First-principles data

α-cristobalite SiO$_{2}$(101) with a single-silanol density of 4.9 nm⁻², band of the bend of CH bonded to two C and Hf (mixed with the C-C stretch of CH bonded to two C and Hf; the 2nd highest in wavenumber of 5 such; 2 modes per cell) at the reacting site before the step O-Hf(C5H5)(OH)2* + H2O → O-Hf(OH)3* + CpH (earlier: HfCp(NMe2)3 binds at O-H and loses NMe2 as HNMe2, then H2O replaces the grafted group's NMe2 with OH, releasing HNMe2 (twice)), supercell cross-section 1.6 nm² by r2SCAN+rVV10 (remark: such values missed their lab check in r2SCAN+rVV10) → harmonic wavenumber (intensity-weighted mean) 1083 cm-1
adsorbed CH$_{3}$C(CH$_{2}$)NH$_{2}$ → adsorbed CH$_{3}$C(CH)NH$_{2}$ + adsorbed H on θ-CuAl$_{2}$(101) with Al/Cu termination by RPBE//rev-vdW-DF2 → activation barrier from the adsorbed reactant 1.17 eV, energy of the transition state relative to the gas-phase reactant 0.94 eV
Si$_{0.5}$Ge$_{0.5}$(100) with OH bonded to each dimer's Si and H bonded to its Ge, alternating from side to side along the dimer row, band of the symmetric Hf-N stretch of N bonded to two C and Hf (mixed with the rock of CH3 bonded to N; symmetric N-C stretch of CH3 bonded to N; one mode per cell) at the reacting site after the step O-H* + Hf(NMe2)4 → O-Hf(NMe2)3* + HNMe2, supercell cross-section 1.2 nm² by r2SCAN+rVV10 (remark: one random arrangement of the alloy; the product may have lower forms) → harmonic wavenumber 535 cm-1, harmonic wavenumber with D in place of H 476 cm-1
bare Rh(111), ordered monolayer of the carboxylic acid C13H23F3O2 (R-COOH → RCOO* + ½ H2, R = 12,12,12-trifluorododecyl) by rev-vdW-DF2 (remark: not checked against measurements; a small difference, which magnifies errors) → reaction energy per added molecule (on going from 3.22 to 4.02 per nm², negative if favourable) -2.3 eV, reaction energy per added molecule (on going from 4.02 to 4.60 per nm², negative if favourable) -1.2 eV
Ir (iridium) (space group Fm$\bar{3}$m, #225), randomly distributed substitutional Ru on Ir sites, 12.0 defects per 100 lattice sites, static lattice, directionally averaged by LDA + Kubo-Greenwood on PBEsol geometries (remark: spin-orbit coupling, which is left out, would probably raise it) → residual resistivity 1.7 μΩ cm, residual resistivity per defect concentration 0.14 μΩ cm per % of sites
α-aluminum(III) oxide, Mn$_{Al}$, charge 0, spin 2, about C1 symmetry, nucleus: O with 3 Al at 1.88 to 2.01 Å and 1 Mn at 1.95 Å, 1.95 Å from the atom with the most spin by hybrid DFT (HSE06) → net p spin on the atom (in its PAW sphere) -0.025 electrons
otherwise hydrogen-covered diamond (111) surface, reaction SiH3* → SiH2* + H* (decomposition of an adsorbed fragment; the group's H moves to a surface C atom that is two bonds from its site) at two neighbouring top atoms (C-SiH3 and bare C), slab area 0.88 nm² per cell by r2SCAN+rVV10 → zero-point correction to the activation barrier -0.07 eV, zero-point correction to the reaction energy 0.08 eV
wurtzite GaN (space group P63mc), B on Ga's site next to Sc on Ga's site, charge 0, Cs symmetry, local vibrational mode: the 2nd highest of 6 by DFT (r2SCAN) (remark: may lie within the host's longitudinal optical band) → harmonic wavenumber 772 cm-1, harmonic wavenumber (¹⁰B in place of ¹¹B at the defect's B) 789 cm-1, harmonic wavenumber (¹⁵N in place of ¹⁴N at an N 1.61 Å from the defect's B) 768 cm-1
β-gallium sesquioxide, Ca$_{Ga}$–v$_{Ga}$ complex, on the 4-fold O-coordinated Ga site (mean Ga–O 1.84 Å) and the 6-fold O-coordinated Ga site (mean Ga–O 2.00 Å), magnetic moment 2 μB in the +2 charge state and 1 μB in the +1 state, metastable configuration for charges +2 and +1 by HISS (remark: one charge is never the lowest (negative U); the same atoms are lower as another defect; may be a broken-symmetry spin state; such values missed their lab check) → vertical emission energy if radiative (electron capture at charge +2) 3.33 eV
MgO(111) bearing 13.1 bridging OH per nm², band of the C-H stretch of CH3 bonded to N (the 3rd highest in wavenumber of 3 such; 6 modes per cell) at the reacting site after the step O-H* + Hf(NMe2)4 → O-Hf(NMe2)3* + HNMe2, supercell cross-section 0.9 nm² by DFT (PBEsol) (remark: the product may have lower forms) → mean length of the stretching bonds 1.118 Å
exchange reaction SnHCl$_{3}$(g) + BH$_{3}$(g) → SnH$_{2}$Cl$_{2}$(g) + BH$_{2}$Cl(g) by CCSD(T)//ωB97X-D3(BJ) (remark: not checked against measurements; its basis overbinds saddles with such heavy atoms, so the barrier is probably too low) → activation enthalpy at 298 K (from separated reactants, singlet path) 2.6 kJ/mol
hexagonal La2O3 (space group P-3m1), Sr on La's site next to interstitial H, charge -1, spin 1/2, about Cs symmetry, nucleus: H with 6 O at 2.46 to 2.53 Å, 5 La at 2.70 to 2.79 Å and 1 Sr at 2.71 Å, part of the defect and with the most spin by PBEsol on HSE06 geometries (remark: this charge is never the stable one) → isotropic ¹H hyperfine coupling a 927 MHz, axial ¹H hyperfine coupling b (A∥ = a + 2b) 1.95 MHz, net spin on the atom (in its Voronoi cell) 0.548 electrons
substitutional Pd on one Si site 1.4 Å below the Si-terminated NiSi$_{2}$(111) surface by r2SCAN+rVV10 on rescaled rev-vdW-DF2 geometries (remark: the same calculation in rev-vdW-DF2 missed its lab check on pure metals) → substitution energy (Pd taken from solid Pd, Si returned to solid Si) 0.06 eV, segregation energy (from the like site 4.6 Å deep, negative if this site is favored) 0.49 eV
wurtzite aluminium nitride, Ge$_{Al}$–v$_{N}$ complex, charge -1, spin 1/2, about Cs symmetry, nucleus: Al with 4 N at 1.89 to 1.90 Å, 3.27 Å from the atom with the most spin, mean of 2 alike by r2SCAN on HSE06 geometries (remark: this charge is never the stable one; the sign means little, as η is near 1) → quadrupole coupling eQVzz/h of ²⁷Al -1.86 MHz
β-Si$_{3}$N$_{4}$(0001) with surface densities of 6.0 nm⁻² for NH$_{2}$ and 6.0 nm⁻² for NH, band of the N-H stretch of weakly hydrogen-bonded NH bonded to two Si (one mode per cell) at the reacting site after the step Ru(chd)(CO)3 → Ru(chd)(CO)2* + CO (chd = 1,3-cyclohexadiene), supercell cross-section 1.5 nm² by DFT (PBEsol) (remark: not checked against measurements; the product may have lower forms) → infrared intensity (per cell, field normal to the surface) 1.4 km/mol
reaction TiCpCl3* → TiCpCl2* + Cl* on Al-terminated Al3Ti(110) precovered with 17.1 H per nm², cell cross-section 1.4 nm^2 by RPBE//rev-vdW-DF2 (remark: the layer rearranges into a higher form than its reference, and a lower one may exist; the search may have missed a lower arrangement of the layer; any barrier to entering the layer is left out) → energy of the transition state relative to the gas-phase reactant 0.36 eV
Ho-doped monoclinic HfO$_{2}$ (P21/c) with Ho on 18.8% of cation sites and charge-compensating vacancies on 4.69% of O sites, cell and ions relaxed to zero stress, single Hf$_{26}$Ho$_{6}$O$_{61}$ SQS cell by DFT (PBEsol) (remark: not checked against measurements) → shortest edge of the pseudocubic cell 5.171 Å, middle edge of the pseudocubic cell 5.198 Å, longest edge of the pseudocubic cell 5.313 Å
the gas-phase dissociative ionization e⁻ + P(OH)(OiPr)2 → P(OiPr)2⁺ + OH + 2 e⁻ by PBE0-D3(BJ)//ωB97X-D3(BJ) (remark: not checked against measurements) → thermochemical threshold energy at 0 K 10.41 eV
reaction Co(Me-amd)2* → Co(CH3NC(CH2)NCH3)(Me-amd)* + H* on Si-terminated CoSi2(111) precovered with 8.1 Cl per nm², 1.49 nm² cell, Me-amd: N,N'-dimethylacetamidinate by harmonic transition-state theory on RPBE//rev-vdW-DF2 (remark: the surface itself rearranges; may be too fast, as any rise to the separated fragments isn't counted) → log10 of the reaction probability per collision from the gas (300 °C, if the layer doesn't block it) -31.9
HfN (hafnium(III) nitride) (space group Fm$\bar{3}$m, #225), unsupported 2.25-nm-thick nanosheet with (100) faces, made, conduction along [001] at 300 K, 10 atomic planes thick by RPBE on rescaled r2SCAN geometries (remark: not checked against measurements) → ballistic conductance per width (Fermi level shifted by -0.2 eV) 26.3 G₀/nm, ballistic conductance per width (Fermi level shifted by -0.1 eV) 26.4 G₀/nm, ballistic conductance per width (Fermi level shifted by +0.1 eV) 27.9 G₀/nm, ballistic conductance per width (Fermi level shifted by +0.2 eV) 27.7 G₀/nm
monoclinic ZrO2 (space group P21/c), C on O's site next to Mg on Zr's site, charge +1, spin 1/2, on the O site with 3 Zr at a mean 2.09 Å, about C1 symmetry, nucleus: Zr with 7 O at 2.05 to 2.30 Å, 3.0 Å from the atom with the most spin by DD-PBE0 on HSE06 geometries (remark: this charge is never the stable one; the isotropic part is numerically unsure by about 3 MHz; the isotropic part lacks core polarization) → isotropic ⁹¹Zr hyperfine coupling a -25.1 MHz
4H-carborundum, Mg$_{Si}$–Si$_{C}$ complex, 4H polytype, charge +1, spin 1/2, on the hexagonal site of Si and the quasi-cubic site of C, about Cs symmetry, nucleus: Si with 4 C at 1.88 to 1.89 Å, 5.0 Å from the atom with the most spin, mean of 2 alike by PBEsol on HSE06 geometries (remark: this charge is never the stable one) → net spin on the atom (in its Voronoi cell) 0.014 electrons
clean (100) surface of germanium with p(2×2) ordering of buckled dimers, surface Ge atom (bonded to 3 Ge, and to C of the adsorbate; 0.7 Å below the adsorbate-free surface's top heavy atom) beside reacted W(CO)6 (split into C5O5W (on Ge) and CO (on Ge)), at a coverage of 0.78/nm² by r2SCAN on r2SCAN+rVV10 geometries (remark: other products may be lower) → Bader charge of Ge (ground state) 0.21 e, Bader charge of Ge (with the core hole, counting its charge) 0.10 e
bare NiSi(010), in the setting Pnma, whose b is the shortest axis, F atom (bonded to C; one of 6 alike) of intact adsorbed hexafluorobutadiene, coverage 0.89 per nm² by PBEsol ΔSCF on r2SCAN+rVV10 geometries (remark: not checked against measurements; the thin slab distorts; the surface is metastable, as it has a lower form; at best metastable, as a reacted form is lower) → core-level F 1s binding-energy shift (relative to F bonded to C in gaseous C4F6, a mean over 6 such atoms, after adding the adsorbate-free surface's work function) -3.50 eV